Zr₂TiO₆ (space group P4₂/mnm, #136), p-type conduction / r2SCAN+SOC / Seebeck coefficient (1e+18 cm⁻³ doping, 600 K): 671 uV/K / Seebeck coefficient (1e+19 cm⁻³ doping, 600 K): 472 uV/K / Seebeck coefficient (1e+20 cm⁻³ doping, 600 K): 277 uV/K / Seebeck coefficient (1e+21 cm⁻³ doping, 600 K): 106 uV/K
SrYCuTe3 (space group Cmcm), electrons / HSE06+SOC / Seebeck coefficient (1e+18 cm⁻³ doping, 600 K): -510 uV/K / Seebeck coefficient (1e+19 cm⁻³ doping, 600 K): -314 uV/K / Seebeck coefficient (1e+20 cm⁻³ doping, 600 K): -136 uV/K
SnNbF₇ (space group P2₁/m, #11), p-type conduction / r2SCAN+SOC / Seebeck coefficient (1e+18 cm⁻³ doping, 600 K): 797 uV/K / Seebeck coefficient (1e+19 cm⁻³ doping, 600 K): 599 uV/K / Seebeck coefficient (1e+20 cm⁻³ doping, 600 K): 400 uV/K / Seebeck coefficient (1e+21 cm⁻³ doping, 600 K): 199 uV/K
LiInSi₂O₆ (space group C2/c, #15), p-type conduction / r2SCAN+SOC (remark: The holes are so heavy that they may hop rather than move in bands, which the calculation assumes) / Seebeck coefficient (1e+18 cm⁻³ doping, 600 K): 800 uV/K / Seebeck coefficient (1e+19 cm⁻³ doping, 600 K): 601 uV/K / Seebeck coefficient (1e+20 cm⁻³ doping, 600 K): 403 uV/K / Seebeck coefficient (1e+21 cm⁻³ doping, 600 K): 207 uV/K
WC-type MoC, p-type conduction / r2SCAN+SOC (remark: The undoped crystal's own electrons and holes change the coefficient by 10 μV/K or more up to 10²¹ per cm³ at 300 K, up to 10²¹ at 600 K and up to 10²¹ at 900 K, and the second set's often at heavier doping and lower temperature too. Those values hang on the overlap, and on giving electrons and holes the same relaxation time. r2SCAN can close a real gap. HSE06 gives these bands no gap) / Seebeck coefficient (1e+18 cm⁻³ doping, 600 K): 11 uV/K / Seebeck coefficient (1e+19 cm⁻³ doping, 600 K): 11 uV/K / Seebeck coefficient (1e+20 cm⁻³ doping, 600 K): 11 uV/K / Seebeck coefficient (1e+21 cm⁻³ doping, 600 K): 12 uV/K
AgCuCdSiTe₄ (space group I4̄, #82), conduction-band electrons / HSE06+SOC / Seebeck coefficient (1e+18 cm⁻³ doping, 600 K): -411 uV/K / Seebeck coefficient (1e+19 cm⁻³ doping, 600 K): -241 uV/K / Seebeck coefficient (1e+20 cm⁻³ doping, 600 K): -117 uV/K
La₂O₂(O₂) (space group C2/m, #12), conduction-band electrons / HSE06+SOC / Seebeck coefficient (1e+18 cm⁻³ doping, 600 K): -654 uV/K / Seebeck coefficient (1e+19 cm⁻³ doping, 600 K): -456 uV/K / Seebeck coefficient (1e+20 cm⁻³ doping, 600 K): -264 uV/K / Seebeck coefficient (1e+21 cm⁻³ doping, 600 K): -119 uV/K
Ag5PTe2S4 (space group Amm2), holes / r2SCAN+SOC (remark: The undoped crystal's own electrons and holes change the coefficient by 10 μV/K or more up to 10²⁰ per cm³ at 300 K, up to 10²¹ at 600 K and up to 10²¹ at 900 K, and the second set's often at heavier doping and lower temperature too. Those values, of which some even have their sign reversed, hang on the overlap, and on giving electrons and holes the same relaxation time. r2SCAN can close a real gap. HSE06 gives these bands a gap of 0.16 eV) / Seebeck coefficient (1e+18 cm⁻³ doping, 600 K): -92 uV/K / Seebeck coefficient (1e+19 cm⁻³ doping, 600 K): -88 uV/K / Seebeck coefficient (1e+20 cm⁻³ doping, 600 K): -39 uV/K / Seebeck coefficient (1e+21 cm⁻³ doping, 600 K): 111 uV/K
SrAu₂SnS₄ (space group I222, #23), conduction-band electrons / r2SCAN+SOC / Seebeck coefficient (1e+18 cm⁻³ doping, 600 K): -476 uV/K / Seebeck coefficient (1e+19 cm⁻³ doping, 600 K): -281 uV/K / Seebeck coefficient (1e+20 cm⁻³ doping, 600 K): -112 uV/K / Seebeck coefficient (1e+21 cm⁻³ doping, 600 K): -52 uV/K
AuAsO₃ (space group C2/m, #12), conduction-band electrons / r2SCAN+SOC (remark: The undoped crystal's own electrons and holes change the coefficient by 10 μV/K or more up to 10²⁰ per cm³ at 300 K, up to 10²⁰ at 600 K and up to 10²⁰ at 900 K, and the second set's often at heavier doping and lower temperature too. Those values hang on the overlap, and on giving electrons and holes the same relaxation time. r2SCAN can close a real gap. HSE06 gives these bands a gap of 0.30 eV) / Seebeck coefficient (1e+18 cm⁻³ doping, 600 K): -10 uV/K / Seebeck coefficient (1e+19 cm⁻³ doping, 600 K): -15 uV/K / Seebeck coefficient (1e+20 cm⁻³ doping, 600 K): -57 uV/K / Seebeck coefficient (1e+21 cm⁻³ doping, 600 K): -36 uV/K
SrZnAsF (space group P4/nmm, #129), conduction-band electrons / HSE06+SOC / Seebeck coefficient (1e+18 cm⁻³ doping, 600 K): -464 uV/K / Seebeck coefficient (1e+19 cm⁻³ doping, 600 K): -271 uV/K / Seebeck coefficient (1e+20 cm⁻³ doping, 600 K): -103 uV/K
C₂H₃KS₃ (space group P2₁/c, #14), conduction-band electrons / HSE06+SOC / Seebeck coefficient (1e+18 cm⁻³ doping, 600 K): -746 uV/K / Seebeck coefficient (1e+19 cm⁻³ doping, 600 K): -547 uV/K / Seebeck coefficient (1e+20 cm⁻³ doping, 600 K): -349 uV/K / Seebeck coefficient (1e+21 cm⁻³ doping, 600 K): -146 uV/K
Y₃BiO₆ (space group R3̄, #148), p-type conduction / r2SCAN+SOC / Seebeck coefficient (1e+18 cm⁻³ doping, 600 K): 732 uV/K / Seebeck coefficient (1e+19 cm⁻³ doping, 600 K): 534 uV/K / Seebeck coefficient (1e+20 cm⁻³ doping, 600 K): 335 uV/K / Seebeck coefficient (1e+21 cm⁻³ doping, 600 K): 128 uV/K
Ba₂TiSe₂S₂ (space group I4/mmm, #139), conduction-band electrons / HSE06+SOC / Seebeck coefficient (1e+18 cm⁻³ doping, 600 K): -261 uV/K / Seebeck coefficient (1e+19 cm⁻³ doping, 600 K): -294 uV/K / Seebeck coefficient (1e+20 cm⁻³ doping, 600 K): -113 uV/K
LiGaMo₂O₈ (space group P1̄, #2), p-type conduction / r2SCAN+SOC (remark: The holes are so heavy that they may hop rather than move in bands, which the calculation assumes) / Seebeck coefficient (1e+18 cm⁻³ doping, 600 K): 842 uV/K / Seebeck coefficient (1e+19 cm⁻³ doping, 600 K): 644 uV/K / Seebeck coefficient (1e+20 cm⁻³ doping, 600 K): 446 uV/K / Seebeck coefficient (1e+21 cm⁻³ doping, 600 K): 252 uV/K
YAgTe2 (space group P-421m), electrons / HSE06+SOC / Seebeck coefficient (1e+18 cm⁻³ doping, 600 K): -599 uV/K / Seebeck coefficient (1e+19 cm⁻³ doping, 600 K): -403 uV/K / Seebeck coefficient (1e+20 cm⁻³ doping, 600 K): -222 uV/K / Seebeck coefficient (1e+21 cm⁻³ doping, 600 K): -98 uV/K